- RbSe2Br6 [C2/c, No. 15]: r²SCAN+rVV10 V/N 37.6 A^3/atom
- WTeO6 [P21/c, No. 14]: r2SCAN meta-GGA V/N 12.3 A^3/atom
- Y2PtAg [Fm-3m, No. 225]: r2SCAN meta-GGA V/N 22.2 A^3/atom
- Mg6CoIn2 [P-62m, No. 189]: r2SCAN meta-GGA V/N 20.7 A^3/atom